With DFT (PBEsol), we obtain for Si₄C₃Ge (Amm2, #38) a ΔEf of 0.18 eV per atom.
Calculations on GaInO₃ (Pnma, #62) with DFT (PBEsol) yield a ΔEf of -1.74 eV per atom.
With DFT (PBEsol), we obtain for ZrTa5CN5 (P3m1) a ΔEf of -1.23 eV per atom.
Calculations on ordered CdS₀.₂₅Se₀.₇₅ (P3m1, #156) with AM05 yield a ΔEf of -0.57 eV per atom.
Calculations on β-SnF₂ with PET-MAD-S 1.6 (machine-learned potential) yield a ΔEf of -2.41 eV per atom. As measured, SnF2 (C2/c) has a formation enthalpy of -648.5 kJ/mol (298.15 K).
Calculations on TiTaCV (R3m, #160) with RPBE (remark: doubtful: it includes the strain energy of another functional's geometry) yield a ΔEf of -0.32 eV per atom.
With DFT (PBEsol), we obtain for NbTaLuYO₈ (P2, #3) a ΔEf of -3.31 eV per atom.
With revPBE, we obtain for HfTaC₂ (P4/mmm, #123) a ΔEf of -0.83 eV per atom.
With RPBE, we obtain for CuAl (P4/nmm, #129) a ΔEf of -0.14 eV per atom. Experimentally, CuAl (η2, C2/m) has a formation enthalpy of -39.9 kJ/mol.
Calculations on InSc₅N₆ (C2/m, #12) with DFT (LDA) yield a ΔEf of -1.99 eV per atom.
Calculations on ordered Hf₀.₅Ti₀.₅OsAs (Amm2, #38) with DFT (LDA) yield a ΔEf of -0.58 eV per atom.
With PET-OMAD-S (machine-learned potential), we obtain for Al7P4As3 (R3m) (R3m order with 43% unlike pairs) a ΔEf of -0.50 eV per atom.
Calculations on Nb₃SnGe₄ (Pmm2, #25) with DFT (PBEsol) yield a ΔEf of 0.23 eV per atom.
Calculations on NiCsAs₂Te₇ (C2, #5) with MACE-MPA-0 (machine-learned potential) (remark: doubtful: it relaxed to a cell whose proportions differ from the given one's by over 8%) yield a ΔEf of -0.16 eV per atom.
With DFT (LDA), we obtain for Li₂NaTe₃ (P-62m, #189) a ΔEf of -0.71 eV per atom.
With TPSS, we obtain for HfNbSr₂O₆ (P4/mmm, #123) (remark: doubtful: it includes the strain energy of another functional's geometry) a ΔEf of -3.14 eV per atom.